Computed values

| Compound | Symmetry | System | Theory | Result | lab value |
|---|---|---|---|---|---|
| Al2Ga2NP3 | C2 | - | PBE | a-axis length 11.63 Å; lattice parameter b 5.251 Å; c lattice constant 5.261 Å | - |
| ordered WS0.5Se1.5 | P3m1 | Sb-for-Se substitution (site 2 of 3), 1 out of 12 | PBE+D3(BJ) | a-axis length 3.262 Å; c lattice constant 12.62 Å; average distance from the dopant site to its 3 nearest neighbors 2.757 Å; volumetric strain based on volume per atom 0.846 % | - |
| Zn2MgO3 | Cm | In-for-Zn substitution (site 1 of 4), doped with 25% indium | PBEsol | a-axis length 12.14 Å; lattice parameter b 3.313 Å; c lattice constant 7.795 Å; average distance from the dopant site to its 4 nearest neighbors 2.141 Å; volumetric strain based on volume per atom 7.057 % | - |
| AlIn5P6 | P-4m2 | Zn-for-Al substitution, 1 out of 4 | PBEsol | a-axis length 4.099 Å; c lattice constant 17.46 Å; average distance from the dopant site to its 4 nearest neighbors 2.389 Å; volumetric strain based on volume per atom -0.164 % | - |
| 4H-ZnS | - | In-for-Zn substitution (site 1 of 2), doped with 6.25% indium | PBEsol | a-axis length 3.816 Å; c lattice constant 12.56 Å; average distance from the dopant site to its 4 nearest neighbors 2.566 Å; volumetric strain based on volume per atom 2.892 % | - |
| In4N2PSb | P1 | - | r²SCAN | a-axis length 3.817 Å; lattice parameter b 6.940 Å; c lattice constant 7.046 Å | - |
| BN | P-6m2 | Ge-for-B substitution (site 2 of 2), 1 out of 18 | rev-vdW-DF2 | a-axis length 2.528 Å; c lattice constant 7.109 Å; average distance from the dopant site to its 3 nearest neighbors 1.810 Å; volumetric strain based on volume per atom 11.27 % | - |
| IrTe2 | P-3m1 | Nb substituting for Ir, 25% Nb | PBE+D3(BJ) | a-axis length 3.840 Å; c lattice constant 5.822 Å; average distance from the dopant site to its 6 nearest neighbors 2.788 Å; volumetric strain based on volume per atom 3.612 % | - |
| Ti3NbSi8 | Amm2 | As substituting for Si (next to 2 Nb, 4 Si and 2 Ti), 12.5% As | PBEsol | a-axis length 7.198 Å; lattice parameter b 3.551 Å; c lattice constant 13.57 Å; average distance from the dopant site to its 8 nearest neighbors 2.630 Å; volumetric strain based on volume per atom 2.570 % | - |
| MoTaS4 | P-6m2 | Nb-for-Ta substitution, 1 out of 4 | PBE+D3(BJ) | a-axis length 3.226 Å; c lattice constant 12.00 Å; average distance from the dopant site to its 6 nearest neighbors 2.454 Å; volumetric strain based on volume per atom -0.130 % | - |
| Zn3Hg2PbSe6 | Cm | In-for-Hg substitution (4-fold site), 1 out of 6 | PBE | a-axis length 15.32 Å; lattice parameter b 4.181 Å; c lattice constant 11.29 Å; average distance from the dopant site to its 4 nearest neighbors 2.692 Å; volumetric strain based on volume per atom 0.800 % | - |
| Al5GaP3As3 | P1 | - | PBE | a-axis length 3.972 Å; lattice parameter b 6.885 Å; c lattice constant 10.51 Å | - |
| Ni | Fm-3m | - | PBEsol | a-axis length 3.463 Å; density ρ 9.388 g/cm^3; average nearest-neighbor distance 2.449 Å; average distance from Ni to its 12 nearest neighbors 2.449 Å | a = 3.524 Å (cubic), density 8.9 g/cm³ (fibre) |
| ordered Ge0.25Si0.75O2 | C2 | - | PBEsol | a-axis length 7.114 Å; lattice parameter b 7.108 Å; c lattice constant 7.008 Å; density ρ 2.670 g/cm^3; average nearest-neighbor distance 1.633 Å; average distance from Ge to its 4 nearest neighbors 1.742 Å | - |
| monoclinic NaOH | - | Sr-for-Na substitution, 1 out of 16 | r²SCAN | a-axis length 3.385 Å; lattice parameter b 3.422 Å; average distance from the dopant site to its 11 nearest neighbors 2.669 Å | - |
| Fe2P-type Pd2Ge | - | - | PBEsol | a-axis length 6.712 Å; c lattice constant 3.391 Å; density ρ 10.75 g/cm^3; average nearest-neighbor distance 2.523 Å; average distance from Ge to its 9 nearest neighbors 2.583 Å | a = 6.712, c = 3.408 Å (Fe2P type), density 10.69 g/cm³ (Fe2P type, X-ray density) |
| AlRu | R-3m | -1.5% biaxial strain in the (111) plane | PBEsol | a-axis length 4.145 Å; c lattice constant 5.208 Å | - |
| HfTiCN | R3m | O-for-N substitution, doped with 25% oxygen | r²SCAN | a-axis length 3.147 Å; c lattice constant 15.39 Å; average distance from the dopant site to its 6 nearest neighbors 2.284 Å; volumetric strain based on volume per atom 0.354 % | - |
| ordered In0.5Ga0.5Sb | P3m1 | - | PBE | a-axis length 4.532 Å; c lattice constant 7.483 Å | - |
| Al2In3P2As3 | Cm | S-for-As substitution (next to 3 Al and 1 In), doped with 16.7% sulfur | r²SCAN | a-axis length 13.85 Å; lattice parameter b 4.121 Å; c lattice constant 10.04 Å; average distance from the dopant site to its 4 nearest neighbors 2.534 Å; volumetric strain based on volume per atom -0.016 % | - |
| LuYO2F2 | R3m | S substituting for F (next to 3 F, 1 Lu, 3 O and 3 Y), 1 in 8 | PBEsol | a-axis length 3.699 Å; c lattice constant 21.29 Å; average distance from the dopant site to its 10 nearest neighbors 2.867 Å; volumetric strain based on volume per atom 11.37 % | - |
| CoMnP | P-62m | - | PBEsol | a-axis length 5.768 Å; c lattice constant 3.389 Å; density ρ 7.389 g/cm^3; average nearest-neighbor distance 2.245 Å; average distance from Mn to its 11 nearest neighbors 2.537 Å | - |
| Zn2CdS2Se | P3m1 | Au-for-Zn substitution (next to 3 S and 1 Se), 1 out of 8 | PBEsol | a-axis length 3.976 Å; c lattice constant 9.753 Å; average distance from the dopant site to its 4 nearest neighbors 2.485 Å; volumetric strain based on volume per atom 0.737 % | - |
| InGa4As5 | I-4 | - | PBEsol | a-axis length 9.079 Å; c lattice constant 5.748 Å; density ρ 5.386 g/cm^3; average nearest-neighbor distance 2.470 Å; average distance from As to its 4 nearest neighbors 2.489 Å | - |